DFT results

Si substituting for Ru at the Σ7 (321)[-111] symmetric tilt grain boundary in CsCl-type RuAl, one solute atom per 1.00 nm² | RPBE (remark: not checked against measurements) | ΔE_seg for the lowest-energy segregation site, bulk RuAl substitutional reference (negative = attractive): -1.09 eV